DFT results

* Si self-diffusion along the Σ9 (221)[1-10] symmetric tilt grain boundary in diamond-cubic Si, charge 0: DFT (PBEsol) (remark: not checked against measurements; a lower path may exist) migration energy of the Si self-interstitial atom (SIA) in the [1-10] direction 0.44 eV, migration energy of the Si self-interstitial atom (SIA) in the [11-4] direction 1.31 eV
* gas-phase reaction RhCp(C2H4)(CO) → RhCp(C2H4) + CO: a collision-limit estimate on ωB97M-V//PBE0-D3(BJ) (remark: not checked against measurements) upper limit of log10 k∞ (k∞ in s⁻¹) at 200 °C -2.9, upper limit of log10 k∞ (k∞ in s⁻¹) at 300 °C 0.7, upper limit of log10 k∞ (k∞ in s⁻¹) at 400 °C 3.3
* missing oxygen atom in amorphous In-Ga-Zn oxide with In, Ga and Zn in the atomic ratio 1:1:2, mean over sites: HISS (remark: a learned potential made the glass; not checked against measurements) minimum activation energy for a single vacancy jump, charge state +2 0.74 eV
* F atom loss from gaseous SnF(OH) to form Sn(OH): CCSD(T)//ωB97X-D3(BJ) (remark: not checked against measurements) 0 K bond dissociation energy 5.35 eV
* wurtzite-structure Zn0.67Mg0.33O with 4.17% cation-site occupancy by scandium and 2.08% charge-compensating metal-site vacancies, stress-free, one quasi-random Zn29Mg16Sc2O48 cell: r2SCAN meta-GGA (remark: not checked against measurements) √(C33^D/ρ) 6.51 km s⁻¹
* Re(0001) with 3.8×10¹⁴ cm⁻² F adsorbed on the terrace, etch step *ReF3 + *F → ReF4(g) (the Re is an adatom, and takes F from the terrace), 1.05 nm² cell: RPBE//r2SCAN+rVV10 (remark: not checked against measurements) ΔE_reaction (product adsorbed, most stable form found) 0.04 eV
* interstitial K in amorphous TiSi2O6, charge +1, Fermi level at mid-gap, mean over cells' lowest sites: r2SCAN+rVV10 on r2SCAN geometries (remark: not checked against measurements; a learned potential made the glass) solution energy relative to bulk K -3.81 eV, solution energy relative to a free potassium atom -4.73 eV
* Ta substituting for Al at the Σ3 (112)[1-10] symmetric tilt grain boundary in CsCl-type NiAl, 2.49 solute atoms per nm²: r2SCAN meta-GGA nearest-neighbour Ta–Ni spacing (minimum) 2.47 Å, nearest-neighbour Ta–Al spacing (minimum) 2.87 Å, Bader charge on the tantalum solute 1.14 e, Δδn (normal expansion, relative to clean GB) 0.07 Å
* Zr vacancy on the Si/Zr-terminated (001) surface of CrB-type ZrSi, ideal cut: r2SCAN + transition-state theory with r2SCAN vibrations (remark: this method missed its lab check on pure metals' adatoms; a lower path may exist; uses lower magnetic states in which it wasn't relaxed; this ideal face wouldn't be stable in equilibrium) log10 of the in-plane defect diffusivity perpendicular to [100] in cm²/s at 300 °C -34.6, log10 of the mass-transfer surface diffusivity δs·Ds in cm^3/s across [100] at 100 °C, stoichiometric composition -69.0, log10 of the mass-transfer surface diffusivity δs·Ds in cm^3/s across [100] at 300 °C, stoichiometric composition -47.7, log10 of the mass-transfer surface diffusivity δs·Ds in cm^3/s across [100] at 400 °C, stoichiometric composition -41.8
* single gas-phase pair of neutral C and Ne atoms, lowest electronic state found, head-on collision, by centre-of-mass energy: scalar-relativistic r2SCAN (remark: not checked against measurements) r_min(E = 1 eV) 1.608 Å, r_min(E = 3 eV) 1.322 Å, r_min(E = 10 eV) 1.026 Å, r_min(E = 30 eV) 0.804 Å, r_min(E = 100 eV) 0.594 Å, r_min(E = 300 eV) 0.4196 Å
* amorphous In-Ga-Zn oxide (In:Ga:Zn = 1:3:6), O atom (bonded to 1 In, 1 Ga and 2 Zn at 1.93 to 2.13 Å), defect-free, quenched sample 3: HSE06 on r2SCAN geometries (remark: such values missed their lab check; a learned potential made the glass) C_Q (e²qQ/h) of ¹⁷O 2.59 MHz
* gaseous SnH2Cl, name: chlorodihydridotin: ωB97X-D3(BJ) r(Sn-H) (center to ligand) 1.715 Å, Sn-Cl internuclear distance 2.332 Å, Cl–Sn–H interatomic angle 105 °, bond angle ∠(H–Sn–H) 112 °
* monoclinic Al7ScN8 (space group #8), Ta-on-Sc substitution, an ordered alloy: r2SCAN meta-GGA Bader charge on Ta for defect charge state q = +2 2.54 e, Bader charge on Ta for defect charge state q = +1 2.20 e, Bader charge on Ta for defect charge state q = 0 1.81 e, Bader charge on Ta for defect charge state q = -1 1.37 e
* unsupported 3-cation-layer Hf0.5Zr0.5O2 (001) slab cleaved from the tetragonal P42/nmc phase, indexed on a 3.6 × 3.6 × 5.2 Å cell, Hf and Zr in alternate planes, bare: one-shot HSE06 on r2SCAN+rVV10 orbitals and geometries (remark: not checked against measurements) γ_surf (mean of both faces) 1.25 J/m^2, ΔE vs. bulk monoclinic (P21/c) 794.3 meV per cation, bulk energy of the parent phase with respect to monoclinic P21/c bulk 125.5 meV per cation
* 4H-SiC (space group #186), F-on-C substitution adjacent to a P-on-C substitution, in its lowest form at each charge: DD-r2SCAN (remark: not checked against measurements) ΔV_rel (q = +2, EF = EV) 15.0 Å³, relaxation volume of the defect with charge +2, electron chemical potential at the CBM 15.9 Å³, dE_f/dε_∥ ((001) biaxial strain, tension positive, charge state +2, EF = E_VBM) -409 meV/%, lowest slope of formation energy vs. tensile strain among defect orientations, uniaxial stress along [100], charge +2, Fermi level at the valence band maximum -257 meV/%, maximum strain derivative of the defect formation energy over orientations, uniaxial tension along [100], charge state +2, Fermi level at the VBM 0 meV/%
* tetragonal (P42/nmc) ZrO2 with Er on 6.25% of the cation sites and compensating vacancies on 1.56% of the O sites, clamped to the polar phase's (001) plane at +2% biaxial strain, in its own lowest orientation, one quasi-random Zr30Er2O63 cell: DFT-LDA (remark: not checked against measurements; the tetragonal cell is distorted, and is tetragonal only on average) tr(ε∞)/3 5.29
* bixbyite In2O3 (space group Ia-3), Ni on In's site, charge -1, spin 1, on the In site with 6 O at a mean 2.18 Å, about S6 symmetry, nucleus: In with 6 O at 2.11 to 2.25 Å, 3.81 Å from the atom with the most spin, mean of 6 alike: HSE06 hybrid DFT CQ(¹¹⁵In) 136 MHz, asymmetry parameter of the electric-field-gradient (EFG) tensor 0.67, local spin population from Voronoi analysis 0.002 electrons, atomic p spin population ρp (PAW sphere) 0.001 electrons
* the extrinsic stacking fault on (1 1 1) with displacement vector 1/6[1 1 -2] on each of two planes in fcc Au: r2SCAN meta-GGA largest interstitial void radius (void center to nearest nucleus) 2.07 Å
* an isolated pair of neutral H and F atoms, lowest electronic state found, head-on collision, by centre-of-mass energy: scalar-relativistic LDA (remark: not checked against measurements) r_min(E = 1000 eV) 0.0823 Å
* α-quartz SiO2 (space group P3221), P on Si's site next to interstitial H, charge -1, spin 1/2, about C1 symmetry, nucleus: P with 1 H at 1.44 Å and 4 O at 1.67 to 1.77 Å, part of the defect and with the most spin: DD-PBE0 on HSE06 geometries (remark: this charge is never the stable one; the isotropic part lacks core polarization) ³¹P Fermi contact hyperfine constant 2596 MHz, dipolar ³¹P hyperfine coupling T (A∥ = A_iso + 2T) 158 MHz
* m-HfO2, Ni-on-Hf substitution, charge +2, spin 1, about C1 symmetry, nucleus: O with 1 Ni at 2.01 Å and 3 Hf at 2.19 to 2.58 Å, 2.96 Å from the atom with the most spin: HSE06 hybrid DFT (remark: a lower, rearranged state exists) a_iso(¹⁷O) -7.88 MHz, oxygen-17 anisotropic hyperfine constant b, defined by A∥ = a + 2b -6.29 MHz, ¹⁷O NQCC -5.51 MHz, asymmetry parameter of the electric-field-gradient (EFG) tensor 0.45, local spin population from Voronoi analysis 0.085 electrons, local s-channel spin population (PAW-sphere projection) 0.003 electrons
* a-Al2O3 slab with 7.2 surface OH per nm², MoOCl4 adsorbed on a full inhibitor layer of bis(dimethylamino)dimethylsilane (bound by SiMe2(NMe2)2 + H* → SiC4H12N* + C2H7N; 1.8 per nm²), less one molecule per cell,, 1.11 nm² cell: rev-vdW-DF2//r2SCAN+rVV10 (remark: not checked against measurements; one patch of a glass that a learned potential made; the slab has a lower form) ΔE_ads for the molecularly adsorbed state (negative = stable) -0.76 eV
* P42/nmc tetragonal ZrO2 containing 6.25% germanium on the metal sites, clamped to the polar phase's (111) plane at +3% biaxial strain, in its own lowest orientation, one quasi-random Zr30Ge2O64 cell: HSE06 on r2SCAN+rVV10 geometries (remark: not checked against measurements; the tetragonal cell is distorted, and is tetragonal only on average) calculated band-gap energy (counting any defect levels) 5.74 eV
* gas-phase dissociative ionization e⁻ + SiH3(nBu) → SiH2(nBu)⁺ + H + 2 e⁻: B2GP-PLYP-D3(BJ)//ωB97X-D3(BJ) (remark: not checked against measurements) thermochemical onset at 0 K 10.49 eV
* Ca/Si co-substituted GaN in the layered hexagonal phase, kept flat, with cation-site fractions of 16.7% and 16.7%, respectively, stress-free, one quasi-random Ga32Ca8Si8N48 cell: DFT-LDA (remark: not checked against measurements) a 3.375 Å, lattice parameter c 4.548 Å
* cubic GaP (space group #216), coherent twin boundary with (111) as the twin plane, a rotation twin, under 2% compressive biaxial strain in the plane: HSE06 on r2SCAN geometries (remark: not checked against measurements) fault energy per unit area 10.0 mJ/m²
* hexagonal Ru (space group #194), [-12-10] step on the (10-10) surface, unreconstructed, terrace ending in a close pair of planes, one layer high, from the vicinal (30-31) surface with terraces 12.7 Å wide, second lowest-energy edge termination in PBEsol, whose least coordinated atom is Ru with 6 neighbours, mean over the Ru atoms with 8 neighbours within 3.15 Å: DFT (PBEsol) outward displacement from the bulk position normal to the vicinal surface -0.11 Å, average change from bulk in the lengths of bonds to neighboring atoms -1.4 %, centroid of the occupied d-projected DOS with respect to EF -2.65 eV
* InGaZnO4 with an amorphous structure, Ga atom (bonded to 5 O; to 4 O without the defect; 2.25 Å from the defect) at interstitial H (charge -1; as a hydroxyl; nearest metals Ga at 2.2 Å, Zn at 2.4 Å, Ga at 2.4 Å, In at 2.9 Å and Ga at 3.0 Å): r2SCAN meta-GGA (remark: not checked against measurements; a learned potential made the glass; metals trap two of the electrons, and in HSE06 such forms are almost never as stable as charge +1; includes a lasting rearrangement of the glass; without the cell's charged background, about 0.2 eV higher per unit of positive charge; with the core hole its sign may differ) initial-state contribution to the Ga 1s binding energy shift from the average over Ga atoms in the defect-free film -0.01 eV, Ga 1s BE shift (initial state only, same atom, defective minus pristine) -0.21 eV
* [Ni(SO4)2(H2O)4]²⁻ anion in water, octahedral, triplet, ligand bound by 2 sulfuryl O; ligand, in any protonation state: sulfate: ωB97M-V/SMD//B3LYP-D4 with no outer waters IAO charge on Ni 1.38 e, mean intrinsic atomic orbital (IAO) charge per SO4 ligand -1.70 e, IAO group charge averaged over the water ligands 0.00 e, IAO partial charge of the most positively charged hydrogen atom 0.421 e, Ni spin population 1.77
* amorphous Si3N4 with 4.3×10¹⁴ cm⁻² NH2 and 4.3×10¹⁴ cm⁻² NH, HfCl4 adsorbed on a full inhibitor layer of benzenethiol (bound by PhSH + NH2* → C6H5S* + NH3; 3.4 per nm²), 1.16 nm² cell: r2SCAN+rVV10 (remark: one patch of a glass that a learned potential made; the slab has a lower form) nearest-neighbour distance from the molecule's Hf to inhibitor C 3.42 Å, vertical distance of the precursor's Hf above the undisturbed layer's highest heavy atom 1.3 Å, net molecular charge in the adsorbed state (Bader partitioning) -0.02 e
* Si–Si bond cleavage in SiH2(OH)-Si(SiH3)(GeH3)2 (SiGe cluster model) by H2O in aqueous solution, 3 further explicit waters, in pure water, direct path with no adduct: PBE0-D3(BJ)/SMD//B3LYP-D4 (remark: this method missed its lab check; the change with temperature is unreliable) log10 of the pseudo-first-order Eyring rate constant per bond in s⁻¹ at 80 °C in pure water 0.0, log10 of the pseudo-first-order Eyring rate constant per bond in s⁻¹ at 160 °C in pure water 0.7
* the reaction CHCHCHCHCHCH* → 2 CHCHCH* on Cu(111): harmonic transition-state theory on r2SCAN+rVV10//rev-vdW-DF2 (remark: the same calculation in rev-vdW-DF2 missed its lab check on barriers) log10 of the rate constant of the forward reaction in s⁻¹ at 200 °C -2.8, log10 of the rate constant of the forward reaction in s⁻¹ at 300 °C 0.0, log10 of the rate constant of the forward reaction in s⁻¹ at 400 °C 2.0, common logarithm of the rate constant of the back reaction in s⁻¹ per site, at 300 °C and unit coverages 8.2